First-principles data

Compound & Symmetry & System & Method & IP [eV] \\
\hline
KNa$_{2}$CrO$_{4}$ & I$\bar{4}$2m & (1 0 0)-oriented surface, t$_{film}$ = 8.6 Å & r2SCAN+rVV10 & 3.89 \\
ScSbSeTe2 & - & sheet & N12 & 4.82 \\
ordered PbSe$_{0.75}$Te$_{0.25}$ & Imm2 & (1 0 0)-oriented surface, t$_{film}$ = 12.4 Å & HISS+SOC & 4.73 \\
SrI2 & Pbca & (010) surface, 15.2 Å film & DFT (r2SCAN) & 6.78 \\
ordered PbSe$_{0.5}$Te$_{0.5}$ & Pmn2$_{1}$ & (1 0 0)-oriented surface, t$_{film}$ = 11.4 Å & DFT (PBEsol) & 4.58 \\
Ba$_{2}$SrSeO$_{6}$ & Fm$\bar{3}$m & (1 1 0)-oriented surface, t$_{film}$ = 8.8 Å & DFT (PBEsol) & 4.86 \\
K2Na2HgAs2 & R-3m & (11-20) surface, 8.0 Å film & DFT (PBEsol) & 3.13 \\
CaCuAs & I41md & (110) surface, 4.3 Å film & hybrid DFT (HSE06) & 4.24 \\
ordered W$_{0.6}$Mo$_{0.4}$S$_{2}$ & - & neutral S vacancy defect (site 4 of 5) in a sheet, supercell size: 30 atoms & HSE12s & 6.05 \\
cotunnite PbCl$_{2}$ & - & (0 0 1)-oriented surface, t$_{film}$ = 19.9 Å & DFT (PBEsol) & 7.00 \\
CuGe$_{3}$As$_{4}$ & Pmn2$_{1}$ & (1 1 0)-oriented surface, t$_{film}$ = 10.4 Å & DFT-LDA & 4.67 \\
CaMnCl6 & - & sheet & DFT (r2SCAN) & 8.15 \\
K2PbSSe & P21/m & (010) surface, 10.8 Å film & MVS & 4.23 \\
Cs3BP2 & C2/c & (110) surface, 19.8 Å film & hybrid DFT (HSE06) & 2.74 \\
Te$_{2}$As$_{2}$S & R$\bar{3}$m & two-dimensional crystal, layer count 1 & HSE06+D3 & 5.17 \\
RbNaCdO$_{2}$ & C2/c & (0 0 1)-oriented surface, t$_{film}$ = 7.2 Å & DFT (PBEsol) & 3.74 \\